DFT results

Formula & Space group & Theory & Long-wavelength refractive index & High-frequency relative permittivity & Refractive index at 589 nm & Double refraction at long wavelengths & Birefringence (λ = 589 nm) & Abbe number V$_d$ \\
\hline
BaZnOTe & P63mc & r2SCAN+rVV10 shifted to the HSE06 gap & 2.34 & 5.47 & 2.49 & 0.220 & 0.306 & 11 \\